First-principles data

Within PBEsol, Li$_{2}$NbPO$_{6}$ in R$\bar{3}$ (remark: without LO-TO splitting) is found to have a maximum zone-center phonon frequency (no LO-TO splitting) of 912 1/cm.